compound	symmetry	case	functional	remark	nuclear quadrupole coupling constant of ¹⁷O [MHz]	spin density integrated over the atom's Voronoi cell [electrons]
monoclinic HfO₂	P2₁/c	In(Hf)–V(O) pair, charge +2, spin 1/2, on the O site with 3 Hf at a mean 2.08 Å, about C1 symmetry, nucleus: O with 2 Hf at 2.03 to 2.16 Å and 1 In at 2.12 Å, 2.67 Å from the atom with the most spin	r2SCAN on HSE06 geometries	-	-2.85	0.083
low quartz (SiO₂)	-	Siᵢ, charge +1, spin 1/2, about C1 symmetry, nucleus: O with 2 Si at 1.59 to 1.60 Å, 3.29 Å from the atom with the most spin	r2SCAN on HSE06 geometries	the state is in doubt	-5.29	0.027